{"compound": "triclinic C14H26N2O10", "space_group": "P1, No. 1", "method": "HSE06", "theoretical band gap E_g [eV]": 6.49}
{"compound": "tetragonal Cl5FNbRb2", "space_group": "I4mm, No. 107", "method": "r2SCAN+rVV10 shifted to the HSE06 gap", "long-wavelength index of refraction": 1.75, "high-frequency dielectric constant ε_∞": 3.07, "index of refraction n for 589 nm light": 1.80, "Δn (long-wavelength limit)": 0.017, "optical birefringence at 589 nm": 0.022, "absorption threshold for vertical transitions at α = 1 μm⁻¹ [eV]": 3.11}